With DFT (r2SCAN), we obtain for a (010) slab of ZnSiO3 (zinc metasilicate) [Cmme] a specific surface energy of 0.8 J/m².